Within optPBE-vdW, rhombohedral Sc<sub>4</sub>Ag<sub>2</sub>ZnAl (R-3m) is found to have a DOS near E<sub>F</sub> (about ±0.4 eV) of 0.977 states/eV per atom. A neutral vacant tungsten site (VW) (next to 9 Al and 3 Cu) in trigonal W<sub>2</sub>AgCuAl<sub>8</sub> (P312) (supercell of 36 atoms) was studied in LDA, where its DOS near E<sub>F</sub> (about ±0.4 eV) equals 0.482 states/eV per atom. the orthorhombic Sr<sub>2</sub>IrAuIn<sub>4</sub>(010) surface (Amm2) (film 6.7 angstroms in thickness) was studied in HSE06 (remark: doubtful: it includes the strain energy of another functional's geometry), where its surface energy per unit area equals 0.90 J m⁻². the rhombohedral Hf<sub>2</sub>GaN(11-20) surface (R-3m) (film 9.5 angstroms in thickness) was studied in r²SCAN+SOC, where its DOS near E<sub>F</sub> (about ±0.2 eV) equals 0.384 states/eV per atom. the orthorhombic Ni<sub>4</sub>ZnO<sub>5</sub>(001) surface (Immm) (film 7.3 angstroms in thickness) was studied in r2SCAN (remark: not the ground state), where its surface energy per unit area equals 2.02 J m⁻². Within r²SCAN+rVV10, iridium at the ruthenium position (IrRu) in tetragonal Ca<sub>2</sub>RuNiGe<sub>2</sub> (P-4m2) (substitution level 1/4) (remark: doubtful: it includes the strain energy of another functional's geometry) is found to have an energy of substitution of -0.26 eV. Within HSE06+D3, a freestanding sheet of monoclinic RhBr<sub>3</sub> (C2/m) (3-layer slab) is found to have a mean nearest-neighbor separation of 2.474 angstrom, a height difference Δz between the highest and lowest atoms of 15.32 angstrom and an average interlayer spacing of 6.263 angstrom. Within HSE06, orthorhombic Sn<sub>2</sub>GeSi<sub>9</sub> (Pmm2) is found to have a theoretical largest energy gap near the Fermi level of 0.521 eV and a theoretical E<sub>gap</sub> (HOMO-LUMO) of 0.521 eV. Scandium at the zinc position (ScZn) in hexagonal ZnTe (P6<sub>4</sub>22) (substitution level 1/12) was studied in PBEsol (remark: doubtful), where its total spin magnetic moment of the cell equals 0.317 Bohr magnetons and its maximum local spin moment equals 0.111 Bohr magnetons. the tetragonal PtPd<sub>2</sub>Al(101) surface (I4/mcm) (film 8.9 angstroms in thickness) was studied in r2SCAN, where its surface energy per unit area equals 1.63 J m⁻². AuSn2 (C2/c) was studied in TM, where its DOS near E<sub>F</sub> (about ±0.4 eV) equals 0.435 states/eV per atom. tetragonal La<sub>2</sub>CoAuC (P4/mmm) was studied in HSE06, where its bulk modulus B<sub>0</sub> equals 101 GPa. the hexagonal CaSb(10-10) surface (P6<sub>3</sub>/mmc) (film 4.1 angstroms in thickness) was studied in PBEsol+D3(BJ) (remark: doubtful: it includes the strain energy of another functional's geometry), where its surface energy per unit area equals 0.82 J m⁻². Sn substituting for Mg in MgZrCo4 (F-43m) (1 in 4) was studied in PBEsol, where its energy of substitution equals -0.09 eV. Within SCAN+rVV10, orthorhombic ordered LaPdSi<sub>1.5</sub>Ge<sub>0.5</sub> (Amm2) (remark: doubtful: it includes the strain energy of another functional's geometry) is found to have an alloy formation enthalpy from the Cmcm parent compounds LaPdGe<sub>2</sub> and LaPdSi<sub>2</sub> of -10.60 meV atom⁻¹. Within PBEsol, the (010) surface of BaSr4O5 (C2/m) (5.5 Å film) is found to have a surface energy per unit area of 1.29 J m⁻².